Calculated properties

- Pu2HCl3 (space group C2/m): r²SCAN+U electric field gradient Vzz at H 0.07 ×10²¹ V/m², electric field gradient asymmetry η at the hydrogen nucleus 0.77, absolute value of eQV_zz/h at the hydrogen nucleus 0.0047 MHz, highest nuclear quadrupole resonance frequency of hydrogen 0.0044 MHz
- Ag4InP10 (space group R3m): r2SCAN meta-GGA electric field gradient Vzz at In -6.40 ×10²¹ V/m², electric field gradient asymmetry η at the indium nucleus 0.00, absolute value of eQV_zz/h at the indium nucleus 119 MHz, highest nuclear quadrupole resonance frequency of indium 19.9 MHz